{"formula": "the gas-phase reaction Cu(C5Me5)2 → Cu(C5Me5) + C5Me5", "xc": "ωB97M-V//PBE0-D3(BJ)", "remark": "not checked against measurements; the functionals disagree widely", "Gibbs energy change on reaction at 700 K and 1 bar [kJ mol⁻¹]": 76}